Compound; Space group; System; Method; Remark; Result; observed
trigonal CaMg2Al6C6; P-31m; -; WC; doubtful: it includes the strain energy of another functional's geometry; energy of mixing from MgAl2C2 and CaAl2C2 in the P-3m1 structure 13.82 meV/atom; -
monoclinic Na2N2C2SO; Pm; -; r²SCAN+D3(BJ); -; energy of formation -0.73 eV/atom; -
monoclinic NaCrTiS4; Cm; -; LAK; -; net moment 0.43 μB/atom; -
triclinic YPSe4; P-1; -; rVV10; -; lowest optical phonon at the zone centre (negative if imaginary) 50.50 cm⁻¹; -
rhombohedral In2Ga2PAs3; R3m; -; GGA-PBEsol; -; energy of formation -0.22 eV/atom; -
tetragonal YAuZn2Ge; I4mm; -; vdW-DF-C09; -; energy of formation -0.53 eV/atom; -
hexagonal CaZnGe; P6_3mc; at 0.5 GPa; GGA-PBEsol; doubtful; lattice constant c 7.350 Å; -
ScZrZn2; Amm2; -; HSE06 hybrid DFT; -; calculated band gap 0.00 eV; -
orthorhombic RbKPdBr4; Pmmm; at 1.5 GPa; HSE06 hybrid DFT; -; volume 33.3 Å³/atom; -
monoclinic ordered TlBr0.6I0.4; C2/m; -; PET-OMAD-S (machine-learned potential); -; "shear modulus (Hill average) 5.30 GPa; Young's modulus (Hill average) 14.35 GPa; Poisson's ratio (Hill average) 0.353; longitudinal speed of sound in a polycrystal 1.866 km/s; transverse speed of sound in a polycrystal 0.889 km/s; elastic Debye temperature 88.96 K"; -
Ce3CrN; Pm-3m; -; GGA-PBEsol; "doubtful; without LO-TO splitting"; top optical phonon 392 cm-1; -
Cu3Au-type NbIr3; -; +3% uniaxial strain along [111], other dimensions held; HSE06 hybrid DFT; -; calculated band gap 0.00 eV; -
triclinic Zn2Cd2SeS3; P1; -; HSE06 hybrid DFT; -; calculated band gap 2.13 eV; -
rhombohedral Ca2Rh3Cu; R-3m; -; r2SCAN meta-GGA; -; volume 17.2 Å³/atom; -
Sn3Si2Ge; Imm2; -1.5% biaxial strain in the (001) plane; PBE0-1/3; without LO-TO splitting; top optical phonon 411 cm-1; -
tetragonal HgZn2STe2; I-4m2; -; Stillinger-Weber (force field); -; highest zone-centre vibration of the computed cell 411.4 cm⁻¹; -
CaPbHf2O6; Imm2; on the lattice of SrPbHf2O6; r2SCAN meta-GGA; -; calculated band gap 3.83 eV; -
tetragonal TiNiGe; P4/nmm; -; GGA-PBEsol; without LO-TO splitting; top optical phonon 311 cm-1; -
monoclinic CsKLi4LaAcAs4; Cm; -; WC; doubtful: it includes the strain energy of another functional's geometry; energy of mixing from K2Li4LaAcAs4 and Cs2Li4LaAcAs4 in the C2/m structure 7.264 meV/atom; -
trigonal CV2; P-3m1; -; r2SCAN meta-GGA; -; "lattice constant a 2.877 Å; lattice constant c 4.502 Å; density 5.861 g/cm³; mean distance to the nearest neighbour 2.017 Å; shortest distance from C to its first shell of neighbours 2.017 Å; longest distance from C to its first shell of neighbours 2.017 Å"; a = 2.906, c = 4.597 Å (Mo2C type, pseudohexagonal), density 5.75 g/cm³ (Mo2C type, x-ray)
rhombohedral Y2TeH4; R-3m; -; GGA-PBEsol; -; "elastic constant C13 31.19 GPa; elastic constant C33 172.4 GPa; elastic constant C44 47.25 GPa; Poisson's ratio (Hill average) 0.209; longitudinal speed of sound in a polycrystal 5.362 km/s; transverse speed of sound in a polycrystal 3.252 km/s"; -
rhombohedral Zr2BTe; R-3m; -; GGA-PBEsol; -; "lowest optical phonon at the zone centre (negative if imaginary) 132.1 cm⁻¹; resistivity from phonons at 300 K (in the basal plane) 20.65 μΩ cm; resistivity from phonons at 300 K (along c) 152.3 μΩ cm; electron-phonon coupling constant λ 0.401; electrons' mean free path at 300 K 6.297 nm"; -
Y3AsTe2; P-3m1; -; r2SCAN meta-GGA; -; lowest optical phonon at the zone centre (negative if imaginary) 81.58 cm⁻¹; -
orthorhombic WVSiGe; Pmm2; -; DFT-LDA; -; density of states within about 0.2 eV of the Fermi level 0.658 states/eV per atom; -